Calculated properties

Calculations on the boron–phosphorus complex (B_{Si}–P_{Si}) in alpha-quartz SiO₂ (No. 154) (in its lowest form at each charge) with HSE06 hybrid DFT (remark: the supercell may bias an open shell's anisotropy; not checked against measurements) yield a slope of the formation energy with tensile biaxial strain in the (001) plane (charge +1, Fermi level at the valence band top) of 127 meV/%, a slope of the formation energy with tensile strain under uniaxial stress along [100] (charge +1, Fermi level at the valence band top, minimum over orientations) of 41 meV/% and a slope of the formation energy with tensile strain under uniaxial stress along [100] (charge +1, Fermi level at the valence band top, maximum over orientations) of 73 meV/%. Calculations on a manganese-on-germanium substitution in rutile GeO₂ (No. 136) (in its lowest form at each charge) with DD-r2SCAN (remark: the supercell may bias an open shell's anisotropy; not checked against measurements) yield a slope of the formation energy with tensile biaxial strain in the (001) plane (charge -1, Fermi level at the valence band top) of -165 meV/% and a slope of the formation energy with tensile strain under uniaxial stress along [100] (charge -1, Fermi level at the valence band top) of -43 meV/%. With HSE06 hybrid DFT, we obtain for a manganese-on-gallium substitution in InGaZnO₄ (No. 10) (with its cations ordered, in its lowest form at each charge) (remark: the supercell may bias an open shell's anisotropy; not checked against measurements) a slope of the formation energy with tensile biaxial strain in the (001) plane (charge -1, Fermi level at the valence band top) of -115 meV/% and a slope of the formation energy with tensile strain under uniaxial stress along [100] (charge -1, Fermi level at the valence band top) of -14 meV/%. With r2SCAN meta-GGA, we obtain for the carbon–vacancy complex (C_{Si}–V_{N}) in beta-Si₃N₄ (No. 176) (in its lowest form at each charge) (remark: the supercell may bias an open shell's anisotropy; not checked against measurements) a slope of the formation energy with tensile biaxial strain in the (001) plane (charge 0) of 166 meV/%, a slope of the formation energy with tensile strain under uniaxial stress along [100] (charge 0, minimum over orientations) of -56 meV/% and a slope of the formation energy with tensile strain under uniaxial stress along [100] (charge 0, maximum over orientations) of 208 meV/%. With r2SCAN meta-GGA, we obtain for an yttrium-on-lanthanum substitution in hexagonal La₂O₃ (in its lowest form at each charge) (remark: the supercell may bias an open shell's anisotropy; not checked against measurements) a slope of the formation energy with tensile biaxial strain in the (001) plane (charge -1, Fermi level at the valence band top) of -19 meV/%, a slope of the formation energy with tensile strain under uniaxial stress along [100] (charge -1, Fermi level at the valence band top, minimum over orientations) of -11 meV/% and a slope of the formation energy with tensile strain under uniaxial stress along [100] (charge -1, Fermi level at the valence band top, maximum over orientations) of 0 meV/%. Calculations on Ge on Ga's site next to a vacancy of Ga in β-Ga2O3 (C2/m) (in its lowest form at each charge) with DD-r2SCAN (remark: the supercell may bias an open shell's anisotropy; not checked against measurements) yield a slope of the formation energy with tensile biaxial strain in the (001) plane (charge 0) of 252 meV/% and a slope of the formation energy with tensile strain under uniaxial stress along [100] (charge 0) of 7 meV/%. Calculations on a technetium-on-magnesium substitution in rock-salt MgO (in its lowest form at each charge) with HSE06 hybrid DFT (remark: the supercell may bias an open shell's anisotropy; not checked against measurements) yield a slope of the formation energy with tensile biaxial strain in the (001) plane (charge +1, Fermi level at the valence band top, minimum over orientations) of -57 meV/%, a slope of the formation energy with tensile biaxial strain in the (001) plane (charge +1, Fermi level at the valence band top, maximum over orientations) of -31 meV/%, a slope of the formation energy with tensile strain under uniaxial stress along [110] (charge +1, Fermi level at the valence band top, minimum over orientations) of -27 meV/% and a slope of the formation energy with tensile strain under uniaxial stress along [110] (charge +1, Fermi level at the valence band top, maximum over orientations) of -15 meV/%. With DD-r2SCAN, we obtain for a ruthenium-on-tin substitution in tetragonal rutile SnO₂ (in its lowest form at each charge) (remark: the supercell may bias an open shell's anisotropy; not checked against measurements) a slope of the formation energy with tensile biaxial strain in the (001) plane (charge +1, Fermi level at the valence band top) of 84 meV/% and a slope of the formation energy with tensile strain under uniaxial stress along [100] (charge +1, Fermi level at the valence band top) of 17 meV/%.